[HSE06-D3(BJ)//r²SCAN+rVV10] methylated amorphous SiO₂ with 2.8 Si-CH₃/nm² and 1.4 OH/nm² (model of SiOCH), reaction BuCCH → C6H9* + H* (by C-H scission, opening one of the surface's Si-O bonds; BuCCH = 1-hexyne), surface cell area 1.45 nm² (remark: not checked against measurements; one patch of a glass that a learned potential made; the slab may have a lower form): reaction energy to the adsorbed products relative to the separated reactants (annealed surface) = -0.51 eV
[DFT-PBEsol] the Σ59 (3 3 10)[1-10] symmetric tilt grain boundary in bcc Nb (remark: not checked against measurements; may depend on the cell's size): work of separation into two free surfaces = 4.06 J m-2
[rev-vdW-DF2//r²SCAN+rVV10] HNMe2 adsorbed on bare Ge(100), with buckled dimers (p(2×2)), coverage 0.78 × 10¹⁴ cm⁻², molecular state (remark: the same calculation in r2SCAN+rVV10 missed its lab check): electronic adsorption energy ΔE_ads, exothermic negative = -1.35 eV
[r²SCAN-D4//ωB97X-D3(BJ)] gas-phase ion-pair formation e⁻ + ZrCpBr → ZrBr⁺ + Cp⁻ + e⁻ (remark: not checked against measurements): 0 K thermochemical limit for the reaction = 9.69 eV